Computed values

reaction PBr₂(g) → PBr(g) + Br(g) by r2SCAN-D4//ωB97X-D3(BJ) (remark: not checked against measurements) => bond dissociation energy at 0 K 2.77 eV
SiHI3 adsorbed on Si-terminated ZrSi2(021) (axes c < a < b) by r2SCAN+rVV10//rev-vdW-DF2 (remark: the same calculation in rev-vdW-DF2 missed its lab check; some starts fell apart, so it may be short-lived) => adsorption energy (negative if bound) -0.71 eV, formation energy (against HI(g), SiH4(g) and H2(g)) -2.81 eV
amorphous InGaZnO4, O atom (bonded to 2 Ga and 1 Zn; 2.64 Å from the defect) at an O vacancy (charge +2; the missing O was bonded to 2 In and 1 Zn; nearest metals Zn at 2.1 Å, In at 2.2 Å, In at 2.4 Å, Ga at 3.1 Å and Ga at 3.4 Å) by r2SCAN (remark: such values missed their lab check; a learned potential made the glass) => quadrupole coupling C_Q of ¹⁷O 4.44 MHz, field-gradient asymmetry η 0.39
neutral Fe atom interacting with a neutral Br atom in vacuum, lowest-lying state found, measured from the free-atom dissociation limit by scalar-relativistic MP2 (remark: not checked against measurements; less sure, as one determinant describes the pair poorly) => interaction energy (1.8 Å apart) -0.403 eV, interaction energy (2 Å apart) -2.298 eV